First-principles data

Calculations on the reaction [C5H4N]* + HfCp(NMe2)3 → NMe2* + [C5H4N]Hf(C5H5)(NMe2)2* (HfCp(NMe2)3 = (cyclopentadienyl)tris(dimethylamido)hafnium) at a full inhibitor layer of pyridine (bound by pyridine → C5H4N* + ½ H2; 4.7 per nm²), less one molecule per cell, on clean W(110) surface (1.48 nm² supercell) with rev-vdW-DF2//r2SCAN+rVV10 (remark: not checked against measurements; a structure isn't fully relaxed; from a constrained structure, not a true saddle) yield an E_TS − E(separated reactants) of 1.97 eV and an activation energy E_a referenced to the adsorbed state of 2.93 eV. Calculations on the reaction Si-O + H2O → Si-OH + H-O of one molecule with one Si-O bond in glassy SiO2 (single typical site: bond length 1.63 Å, Si under attack with 4 O neighbors, departing O with 2 Si neighbors and a bond angle of 142°) with r2SCAN on r2SCAN+rVV10 geometries (remark: barely checked against measurements; a learned potential made the glass; probably about 0.2 eV too low, to judge by coupled cluster on molecules) yield an E_TS (vs. free gas + empty glass) of 1.43 eV and an activation energy relative to the molecule's lowest-energy state next to the bond of 1.71 eV. With r2SCAN+rVV10, we obtain for the reaction N-H* + WF6 → N-WF5* + HF on a-Si3N4 surface bearing 4.3 NH2 groups and 4.3 NH groups per nm² (1.16 nm² supercell) (remark: this method missed its lab check on barriers; its edge-sharing tetrahedra may be unusually reactive; one patch of a glass that a learned potential made; the saddle may be that of another motion; the slab has a lower form) an E_TS − E(separated reactants) of -0.44 eV. With r2SCAN+rVV10, we obtain for the reaction Hf(NMe2)4 → C8H23HfN4* + H* (by C-H scission; Hf(NMe2)4 = tetrakis(dimethylamido)hafnium) at a full inhibitor layer of trimethylamine (bound by NMe3 → C3H8N* + ½ H2; 3.2 per nm²), less one molecule per cell, on bare Ru(0001) (1.57 nm² cell) (remark: not checked against measurements) an E_TS − E(separated reactants) of -0.32 eV, an activation energy E_a referenced to the adsorbed state of 0.76 eV, a ΔE_TS, inhibited minus uninhibited surface, each at its best site of 3.25 eV and a reaction energy to the adsorbed products, relative to the separated reactants of -1.12 eV. With HSE06-D3(BJ)//r2SCAN+rVV10, we obtain for the reaction O-H* + Hf(NEtMe)4 → O-Hf(NEtMe)3* + HNEtMe (Hf(NEtMe)4 = tetrakis(ethylmethylamido)hafnium) at a full inhibitor layer of acetylacetone (enol) (bound by Hacac + OH* → C5H7O2* + H2O; 3.3 per nm²), less one molecule per cell, on amorphous HfO2 with 6.7 OH/nm² (1.19 nm² supercell) (remark: not checked against measurements; one patch of a glass that a learned potential made) an E_TS − E(separated reactants) of 0.69 eV, a ΔE_TS, inhibited minus uninhibited surface, each at its best site of 2.89 eV, a reaction energy to the adsorbed products, relative to the separated reactants of 0.70 eV and an overall reaction energy, separated reactants to separated products of 1.05 eV. Calculations on the reaction Hf(NMe2)4 → Hf(NMe2)3* + NMe2* (Hf(NMe2)4 = tetrakis(dimethylamido)hafnium) at a full inhibitor layer of butylamine (bound by BuNH2 → C4H10N* + ½ H2; 6.1 per nm²) on clean Cu(111) surface (1.48 nm² supercell) with optB88-vdW//r2SCAN+rVV10 (remark: not checked against measurements; a surface atom is drawn up, over an unknown barrier; from a constrained structure, not a true saddle; its electronic state is in doubt) yield an E_TS − E(separated reactants) of 2.90 eV and an activation energy E_a referenced to the adsorbed state of 3.55 eV. With rev-vdW-DF2//r2SCAN+rVV10, we obtain for the reaction HfCl4 → HfCl3* + Cl* at a full inhibitor layer of ethanol (bound by EtOH → C2H5O* + ½ H2; 5.4 per nm²), less one molecule per cell, on bare Co(0001) (1.47 nm² cell) (remark: not checked against measurements; the inhibitors move aside, over an unknown barrier; the reference layer relaxed to a lower form; the top may be a constrained point on the way into the layer) an E_TS − E(separated reactants) of 0.19 eV and a ΔE_TS, inhibited minus uninhibited surface, each at its best site of 1.93 eV. With PBE0-D3(BJ) on r2SCAN+rVV10 geometries, we obtain for the reaction Al-O + NH3 → Al-NH2 + H-O of one molecule with one Al-O bond in glassy Al2O3 (lowest value found among bonds of this type) (remark: barely checked against measurements; a learned potential made the glass; probably about 0.2 eV too low, to judge by coupled cluster on molecules; the search is unsure in glasses with a metal; the molecule may have easier ways to react; includes a lasting rearrangement of the glass) an E_TS (vs. free gas + empty glass) of 0.27 eV. Calculations on the reaction O-H* + MoCp2H2 → O-MoH(C5H5)2* + H2 (MoCp2H2 = bis(cyclopentadienyl)dihydridomolybdenum) on hydroxylated m-ZrO2(-111) with 4.5 bridging OH/nm² (1.33 nm² supercell) with HSE06-D3(BJ)//r2SCAN+rVV10 (remark: r2SCAN+rVV10 missed its lab check on barriers) yield an E_TS − E(separated reactants) of 0.89 eV. Calculations on the reaction [O]* + MoO2Cl2 → Cl* + [O]MoO2Cl* at a full inhibitor layer of acetic acid (bound by AcOH → C2H3O* + O* + ½ H2; 3.9 per nm²) on clean Mo(110) surface (1.54 nm² supercell) with r2SCAN+rVV10 (remark: not checked against measurements; an unconfirmed saddle) yield an E_TS − E(separated reactants) of -0.80 eV and an activation energy E_a referenced to the adsorbed state of 1.34 eV. With optB88-vdW//r2SCAN+rVV10, we obtain for the reaction [C4H9S]* + MoO2Cl2 → Cl* + [C4H9S]MoO2Cl at a full inhibitor layer of butanethiol (bound by BuSH → C4H9S* + ½ H2; 5.4 per nm²), less one molecule per cell, on bare Pt(111) (1.67 nm² cell) (remark: not checked against measurements; from a constrained structure, not a true saddle; the products lie above the transition state; the top may be a constrained point on the way into the layer) an E_TS − E(separated reactants) of -0.27 eV. With r2SCAN on r2SCAN+rVV10 geometries, we obtain for the reaction Si-N + H2 → Si-H + H-N of one molecule with one Si-N bond in hydrogenated amorphous silicon carbonitride (SiCN:H) with 39% H (modelled as Si36N22C28H54) (at one 1.79 Å bond picked for a low transition state, with the attacked Si bonded to 1 N and 3 C, and the leaving N to 3 Si at angles of 106° and 115° to the bond) (remark: barely checked against measurements; the glass is a bond-switching model; other bonds change too; probably about 0.2 eV too low, to judge by coupled cluster on molecules; the highest of 2 saddles) an E_TS (vs. free gas + empty glass) of 1.75 eV and an activation energy relative to the molecule's lowest-energy state next to the bond of 1.78 eV. Calculations on the reaction O-H* + HfCl4 → O-HfCl3* + HCl at a full inhibitor layer of (dimethylamino)trimethylsilane (bound by SiMe3(NMe2) + H* → SiC3H9* + C2H7N; 3.9 per nm²) on amorphous Ta2O5 with 4.7 OH/nm² (1.27 nm² supercell) with ωB97M-V//r2SCAN+rVV10 (remark: not checked against measurements; a higher saddle may lie on the way; an unconfirmed saddle; one patch of a glass that a learned potential made; the slab has a lower form) yield an E_TS − E(separated reactants) of 2.15 eV, an activation energy E_a referenced to the adsorbed state of 2.63 eV and a ΔE_TS, inhibited minus uninhibited surface, each at its best site of 3.53 eV. Calculations on the reaction MoO2Cl2 → MoO2Cl* + Cl* at a full inhibitor layer of CF3COOH (bound by CF3COOH → C2O2F3* + ½ H2; 5.6 per nm²) on clean TiN(100) surface (1.78 nm² supercell) with r2SCAN+rVV10 (remark: not checked against measurements; a higher saddle may lie on the way; its electronic state is in doubt) yield an E_TS − E(separated reactants) of 2.74 eV, an activation energy E_a referenced to the adsorbed state of 3.04 eV and a ΔE_TS, inhibited minus uninhibited surface, each at its best site of 6.69 eV. With optB88-vdW//r2SCAN+rVV10, we obtain for the reaction [C2H3O2]* + Ru(tmm)(CO)3 → [C2H3O2]Ru(tmm)(CO)2* + CO (Ru(tmm)(CO)3 = tricarbonyl(trimethylenemethane)ruthenium) at a full inhibitor layer of acetic acid (bound by AcOH + OH* → C2H3O2* + H2O; 5.7 per nm²), less one molecule per cell, on OH-covered wurtzite CoO(0001) (5.7 bridging OH/nm²) as a model for the native oxide on Co (1.40 nm² supercell) (remark: not checked against measurements; an unconfirmed saddle; this method nearly closes the oxide's gap) an E_TS − E(separated reactants) of 1.96 eV and an activation energy E_a referenced to the adsorbed state of 2.83 eV. Calculations on the reaction O-[C6H11]* + HfCl4 → O-HfCl3* + [C6H11]Cl at a full inhibitor layer of 3-hexyne (bound by hexyne + H* → C6H11*; 2.7 per nm²) on amorphous MoO3 with 4.1 OH per nm² (a model of molybdenum's native oxide) (1.46 nm² cell) with rev-vdW-DF2//r2SCAN+rVV10 (remark: not checked against measurements; from a constrained structure, not a true saddle; its electronic state is in doubt; one patch of a glass that a learned potential made; other bonds change too) yield an E_TS − E(separated reactants) of 0.02 eV and an activation energy E_a referenced to the adsorbed state of 0.81 eV. Calculations on the reaction Si-C + H2O → Si-OH + H-C of one molecule with one Si-C bond in hydrogenated amorphous silicon carbide (a-SiC:H, 42 at.% H, Si40C44H60 cell) (for one 1.92 Å bond picked to give a low-energy transition state, where C bonded to 4 Si (at 82°, 110° and 130° to the bond) is displaced from Si bonded to 1 H and 3 C) with rev-vdW-DF2 on r2SCAN+rVV10 geometries (remark: barely checked against measurements; the glass is a bond-switching model; probably about 0.2 eV too low, to judge by coupled cluster on molecules) yield an E_TS (vs. free gas + empty glass) of 1.10 eV and an activation energy relative to the molecule's lowest-energy state next to the bond of 0.97 eV. With rev-vdW-DF2 on r2SCAN+rVV10 geometries, we obtain for the reaction Si-O + H2 → Si-H + H-O of one molecule with one Si-O bond in amorphous SiOCN with 11% H (modelled as Si40O40N18C10H14) (at one 1.67 Å bond picked for a low transition state, with the attacked Si bonded to 3 O and 1 C, and the leaving O to 2 Si at an angle of 158° to the bond) (remark: barely checked against measurements; the glass is a bond-switching model; other bonds change too; probably about 0.2 eV too low, to judge by coupled cluster on molecules; the highest of 2 saddles) an E_TS (vs. free gas + empty glass) of 1.79 eV and an activation energy relative to the molecule's lowest-energy state next to the bond of 1.92 eV. With r2SCAN on r2SCAN+rVV10 geometries, we obtain for the reaction Si-O + H2O → Si-OH + H-O of one molecule with one Si-O bond in non-crystalline SiOₓ of composition x = 1.5 (Si44O66 cell) (mean from a sample of 3 typical bonds) (remark: barely checked against measurements; the glass is a bond-switching model; probably about 0.2 eV too low, to judge by coupled cluster on molecules; at some sites the attacked bond doesn't fully break; at some sites a higher saddle may lie on the way) an E_TS (vs. free gas + empty glass) of 1.55 eV and an activation energy relative to the molecule's lowest-energy state next to the bond of 1.73 eV. With optB88-vdW//r2SCAN+rVV10, we obtain for the reaction O-H* + HfCl4 → O-HfCl3* + HCl at a full inhibitor layer of trimethoxy(propyl)silane (bound by Si(nPr)(OMe)3 + H* → SiC5H13O2* + CH4O; 2.0 per nm²), less one molecule per cell, on amorphous TiO2 with 4.1 OH/nm² (1.46 nm² supercell) (remark: not checked against measurements; an unconfirmed saddle; one patch of a glass that a learned potential made) an E_TS − E(separated reactants) of -1.17 eV, an activation energy E_a referenced to the adsorbed state of 0.62 eV and a ΔE_TS, inhibited minus uninhibited surface, each at its best site of 0.21 eV. Calculations on the reaction [C2H5O]* + Ru(EtCp)2 → EtCp* + [C2H5O]Ru(EtCp) (Ru(EtCp)2 = bis(ethylcyclopentadienyl)ruthenium) at a full inhibitor layer of ethanol (bound by EtOH + OH* → C2H5O* + H2O; 5.6 per nm²), less one molecule per cell, on Cu2O(100) with 5.6 bridging OH/nm² (model of native copper oxide) (1.43 nm² supercell) with rev-vdW-DF2//r2SCAN+rVV10 (remark: not checked against measurements; from a constrained structure, not a true saddle) yield an E_TS − E(separated reactants) of 4.27 eV and an activation energy E_a referenced to the adsorbed state of 4.85 eV. Calculations on the reaction Si-O + HCl → Si-Cl + H-O of one molecule with one Si-O bond in methyl-terminated OSG (SiCOH) with Me/Si ≈ 0.33 (Si30C10O55H30 cell) (one scissile bond of 1.62 Å selected for a low-lying transition state, with 4 O around the target Si and 2 Si around the leaving O, whose other bond is at 122° to it) with r2SCAN on r2SCAN+rVV10 geometries (remark: barely checked against measurements; the glass is a bond-switching model; probably about 0.2 eV too low, to judge by coupled cluster on molecules) yield an E_TS (vs. free gas + empty glass) of 0.99 eV and an activation energy relative to the molecule's lowest-energy state next to the bond of 1.21 eV.